Formula; Case; Theory; Remark; ⁶⁷Zn NQCC (C_Q) [MHz]; Quadrupolar asymmetry
amorphous InGaZnO4 of low density (5.24 g/cm³); "Zn atom (bonded to 3 O; 3.45 Å from the defect) at interstitial H (charge -1; as H on metal; nearest metals In at 1.9 Å, In at 2.1 Å, Ga at 3.1 Å, Zn at 3.3 Å and Zn at 3.5 Å)"; DFT-r2SCAN; "such values missed their lab check; a learned potential made the glass; usually not the lowest form at this charge"; 53.4; 0.53